Calculated properties

Formula	Space group	System	observed	Theory	Remark	E_surf [J/m²]
BaAuAs(0001) surface	P6₃/mmc	terminated by half a plane of Ba, with AuAs beneath	-	r²SCAN+rVV10	-	1.0
Ti₄TaC₄(101) surface	I4/m	Ti-terminated, with C and Ti beneath	-	r²SCAN	-	2.8
LaIrIn₂(100) surface	Cmcm	LaIrIn₂-terminated, with LaIrIn₂ beneath	-	r²SCAN	-	1.1
GaGeO₃(101̄1) surface	P3̄1m	O-terminated, with Ga beneath	-	r²SCAN	-	1.7
Ho3CuSiS7	P63	(11-20) surface, ending in Ho (out of HoS) over Ho, S (out of HoS) and S	-	r²SCAN	-	1.0
Ba₃SrS₄(110) surface	P4/mmm	Ba₃SrS₄-terminated, with Ba₃SrS₄ beneath	-	r²SCAN+rVV10	-	0.5
CuPt₂F₁₂(011) surface	P1̄	F-terminated, with F and F beneath	-	r²SCAN+rVV10	-	0.4
YBiO₄(010) surface	P2/c	terminated by 2 O, with Y beneath	-	r²SCAN	-	1.0
beta-silver gallate(010) surface	-	O-terminated, with AgGa beneath	-	r²SCAN	-	1.2
YCuIn(101̄0) surface	P6̄2m	terminated by half a plane of YCuIn, with In beneath	-	r²SCAN	-	1.4
Ag₆CrSiO₈(001) surface	I4₁/amd	terminated by half a plane of Ag, with 4 O beneath	-	r²SCAN	-	0.8
palladium(110) surface	-	Pd-terminated, with Pd beneath	Pd (fcc, Fm-3m): mean surface energy 2.1 J/m²	r²SCAN	-	1.8
Sc2InSe	P63/mmc	(0001) surface, ending in half a plane of Se over Sc	-	r²SCAN	-	1.3
Sr7Zr(BO3)6	R-3	(31-42) surface, ending in 2 O over O	-	r²SCAN	-	1.2
Cs₂KTiF₆(011) surface	Immm	terminated by half a plane of K, with Cs beneath	-	r²SCAN+U	The ionisation energy lies outside the usual range, so it may be wrong	0.4
ThCr2Si2-type TbIr₂Si₂(101) surface	-	Si-terminated, with Ir beneath	-	r²SCAN	-	2.2
SrTm₂O₄(100) surface	Pnma	terminated by half a plane of Sr, with O, O, Tm₂O, O, O, Tm₂O, O, O, 2 Sr and O beneath	-	r²SCAN	-	1.3
Y₂OS₂(102̄) surface	P2₁/c	S-terminated, with Y beneath	-	r²SCAN	-	0.8
Sr3Al2N4	Pnna	(001) surface, ending in 2 Sr over Sr	-	r²SCAN	-	0.9
AgGeTaO₅(110) surface	C2/c	O-terminated, with AgGe beneath	-	r²SCAN	-	0.9
BaLaZn₂Ge₂(0001) surface	P3̄m1	terminated by half a plane of Ba, with ZnGe beneath	-	r²SCAN	-	0.9
Pt₅Al₃(100) surface	Pbam	Pt-terminated, with Al beneath	-	r²SCAN	-	1.9
GdZnTl(101̄0) surface	P6₃/mmc	ZnTl-terminated, with 2 Gd beneath	-	r²SCAN	-	1.2
Mg₂Ga₅(101) surface	I4/mmm	Ga-terminated, with 2 Ga beneath	-	r²SCAN	-	0.8
EuHg(100) surface	Pm3̄m	terminated by half a plane of Hg, with Eu beneath	-	r²SCAN	-	0.9
LaNi(110) surface	Cmcm	La-terminated, with Ni beneath	-	r²SCAN	-	1.1
BaOs₂P₂(103) surface	I4/mmm	Os-terminated, with P beneath	-	r²SCAN	-	1.4
U₂W₃Si₄(010) surface	P2₁/c	UW-terminated, with Si beneath	-	r²SCAN	-	2.1
Sr2WO5	Pnma	(001) surface, ending in Sr over O	-	r²SCAN	-	0.7
Rb₃MnH₅(110) surface	I4/mcm	terminated by half a plane of Rb₂H₂, with Rb beneath	-	r²SCAN	-	0.3
wurtzite-derived zinc titanium nitride(010) surface	-	ZnTiN₂-terminated, with ZnTiN₂, pattern: 1 of 2 that end so beneath	-	r²SCAN	-	1.8
Ca₄SiN₄(001) surface	P2₁/c	Ca-terminated, with N beneath	-	r²SCAN	-	1.0